Calculated properties

Formula	Symmetry	Case	Method	Ionization potential [eV]
KAg3Te2	C2/m	(110) surface, 8.6 Å film	PBEsol+D3	3.91
MgAgInSe<sub>3</sub>	Cm	(0 1 0) face, film 8.5 angstroms in thickness	LAK	5.99
Ga<sub>3</sub>Al<sub>2</sub>As<sub>3</sub>Sb<sub>2</sub>	Cm	(0 1 0) face, film 8.3 angstroms in thickness	r²SCAN+rVV10	5.15
BaCaSn	Pnma	(0 1 0) face, film 10.5 angstroms in thickness	r2SCAN	2.95
MgZn<sub>3</sub>Se<sub>3</sub>Te	R3m	(11-20) face, film 4.1 angstroms in thickness	PBEsol	5.78
Bi<sub>3</sub>AsTe<sub>3</sub>	P2<sub>1</sub>/m	(0 1 0) face, film 4.3 angstroms in thickness	HSE06	5.03
MgGeN2	I-42d	(110) surface, 5.0 Å film	rev-vdW-DF2	5.27
TiSnPtSe<sub>6</sub>	P312	2D sheet, 1-layer	r2SCAN	5.91
InPS<sub>2</sub>Se<sub>2</sub>	C2	(1 0 0) face, film 14.7 angstroms in thickness	HSE12s	6.63
Li<sub>2</sub>CaI<sub>4</sub>	C2/m	(1 1 0) face, film 13.0 angstroms in thickness	PBEsol	6.50
beta-sodium gallate	-	(0 1 0) face, film 10.8 angstroms in thickness	HSE06	6.78
Hg<sub>3</sub>ZnS<sub>4</sub>	-	(010)-oriented film, around 8 Å in thickness, indices relative to the ordered structure's axes	LDA	5.76